NiScIO6 (P-31c) | r2SCAN shifted to the HSE06 gap | RI at 589 nm (polarization ⊥ c) 2.08 | n (E ∥ c, λ = 589 nm) 1.99
RbTl3Br4 (Cmmm) | r2SCAN+rVV10 | electric field gradient (EFG) Vzz at rubidium nuclei 0.32 ×10²¹ V/m² | Rb-site field-gradient asymmetry parameter 0.86 | Rb quadrupolar coupling constant CQ (absolute value) 1.03 MHz | highest Rb NQR frequency 0.573 MHz
La3Ir2PdSn3 (P-62m) | DFT (r2SCAN) | G 45.2 GPa | Young's modulus 118 GPa | Poisson coefficient 0.31 | crystal density 10 g/cc | B 103 GPa | A^U 0.04
CsCa(CO3)2 (C2/c) | DFT (r2SCAN) | average QTAIM charge of Cs 0.91 e | average QTAIM charge of Ca 1.69 e | average QTAIM charge of C 2.40 e | average QTAIM charge of O -1.23 e
BaCuZnSn2 (I-4m2) | DFT (r2SCAN) | CIELAB lightness L* 78 | CIE 1976 a* coordinate -5 | color parameter b* -1 | chroma C* 5
Ca2Mg5Ag3 (Cmc21) | DFT (r2SCAN) | orbital-resolved DOS at EF for Ca 3d (eV⁻¹ per Ca atom) 0.65 | orbital-resolved DOS at EF for Ag 4d (eV⁻¹ per Ag atom) 0.028
C8H5F (P21) | r2SCAN+rVV10 | carbon 2p occupation number per atom 2.8 | band center ε_2p − E_VBM of occupied C states -4.15 eV | hydrogen 1s occupation number per atom 0.7 | band center ε_1s − E_VBM of occupied H states -5.83 eV | fluorine 2p occupation number per atom 5.3 | band center ε_2p − E_VBM of occupied F states -5.67 eV
La3Te2S2 (C2/m) | r2SCAN+rVV10 | unscreened Drude plasma frequency ħω_p 2.17 eV | minimum unscreened ħω_p over polarizations 1.60 eV | lowest bulk plasmon energy 1.09 eV | width of the transparent region above the plasmon frequency 0.33 eV | solar absorptance of an opaque sample 77 % | daylight transmittance of a 10 nm film 83 %
URhIn (P-62m) | DFT (r2SCAN) | max. atomic-sphere spin moment ms 2.27 μB
Sr2PdIn3 (P63/mmc) | DFT (r2SCAN) | Pd quadrupolar coupling constant CQ (absolute value) 9.54 MHz | highest Pd NQR frequency 2.86 MHz | electric field gradient (EFG) Vzz at indium nuclei -8.02 ×10²¹ V/m² | In-site field-gradient asymmetry parameter 0.59 | In quadrupolar coupling constant CQ (absolute value) 150 MHz | highest In NQR frequency 24.2 MHz
BaSr2Cu2 (P4/mbm) | DFT (r2SCAN) | compression modulus 21 GPa
HfCoGe (Pnma) | DFT (r2SCAN) | Curie-Weiss temperature θCW 297 K
Ca2Pt3CuGe4 (P-4m2) | DFT (r2SCAN) | orbital-resolved DOS at EF for Ca 3d (eV⁻¹ per Ca atom) 0.33 | orbital-resolved DOS at EF for Pt 5d (eV⁻¹ per Pt atom) 0.29 | orbital-resolved DOS at EF for Cu 3d (eV⁻¹ per Cu atom) 0.15 | orbital-resolved DOS at EF for Ge 4s (eV⁻¹ per Ge atom) 0.050 | orbital-resolved DOS at EF for Ge 4p (eV⁻¹ per Ge atom) 0.44
Rb3ScV2O8 (P-3m1) | DFT (r2SCAN) | atomic volume 16.4 Å³/atom
ScZrCu2Sn2 (P3m1) | DFT (r2SCAN) | reflectivity for light of wavelength 450 nm 47 % | reflectivity for light of wavelength 550 nm 50 % | reflectivity for light of wavelength 633 nm 52 % | reflectivity for light of wavelength 650 nm 53 %
WCr2 (Fd-3m) | DFT (r2SCAN) | unscreened Drude plasma frequency ħω_p 3.54 eV | lowest bulk plasmon energy 10.35 eV | solar absorptance of an opaque sample 38 % | daylight transmittance of a 10 nm film 11 % | mean ε2 over 800–2500 nm (interband only, no Drude term) 47
RbK6NaO (P1) | DFT (r2SCAN) | orbital-resolved DOS at EF for O 2p (eV⁻¹ per O atom) 0.11
TiV2O4 (Fd-3m) | r2SCAN+U | compression modulus 181 GPa
Ca2Ag2In3 (C2/m) | DFT (r2SCAN) | intraband plasma frequency 4.68 eV | rms Fermi velocity ⟨v_F²⟩^(1/2) 7.19 ×10⁵ m/s | bulk resistivity × electron mean free path 17.9 ×10⁻¹⁶ Ω m² | lowest plasma frequency ωp 4.30 eV | maximum plasma frequency 4.99 eV | resistivity scaling figure of merit ρλ for the best axis 16.7 ×10⁻¹⁶ Ω m²
CuSn(SO4)2 (P-1) | DFT (r2SCAN) | electron m* at 10° relative to [110] 10 m0 | effective mass of electrons at an angle of 17° to the normal of the ab plane 24 m0
K2TiF6 (potassium fluorotitanate) (Fm-3m) | DFT (r2SCAN) | energy spacing of the two uppermost valence bands 0.00 eV
CuS2F (C2221) | r2SCAN+rVV10 | wavelength of the dip in R(λ) 670 nm | minimum reflectance of the dip 48 %
Ce2AcPt4 (Immm) | DFT (r2SCAN) | atomic volume 24.1 Å³/atom
Sr3Pt2Sn3 (C2/m) | DFT (r2SCAN) | Im ε_inter at ħω = 3 eV 6.8 | Im ε_inter at ħω = 5 eV 6.4
SnGe3Br8 (R-3m) | r2SCAN+rVV10 | me* 0.43 m0
TiFeGa (P-62m) | DFT (r2SCAN) | crystal density 6.81 g/cc
vacancy-ordered double perovskite thallium zirconium chloride | r2SCAN + spin-orbit coupling | valence-band spin splitting 0.00 meV | valence-band linear Rashba/Dresselhaus spin-splitting coefficient 0.00 eV Å | conduction-band split-off energy 0.005 eV | conduction-band spin splitting Δc 0.00 meV | coefficient α of the linear-in-k spin splitting in the conduction band 0.00 eV Å
Pr5Bi3 (P63/mcm) | r2SCAN+rVV10 | Im ε_inter at ħω = 3 eV 14 | Im ε_inter at ħω = 5 eV 11
BaV2O5 (Pmmn) | r2SCAN+U | average QTAIM atomic volume of Ba 23.6 Å³ | average QTAIM atomic volume of V 8.0 Å³ | average QTAIM atomic volume of O 15.3 Å³
LiAgUBr6 (Pnn2) | r2SCAN+U | U local moment 1.97 μB
Eu2CrO3 (Immm) | r2SCAN+U | electric field gradient (EFG) Vzz at europium nuclei -4.16 ×10²¹ V/m² | Eu-site field-gradient asymmetry parameter 0.32 | Eu quadrupolar coupling constant CQ (absolute value) 90.9 MHz | highest Eu NQR frequency 26.7 MHz | electric field gradient (EFG) Vzz at chromium nuclei 4.82 ×10²¹ V/m² | Cr-site field-gradient asymmetry parameter 0.69
SrMgCuSi2 (I-4m2) | DFT (r2SCAN) | electric field gradient (EFG) Vzz at silicon nuclei -2.48 ×10²¹ V/m² | Si-site field-gradient asymmetry parameter 0.23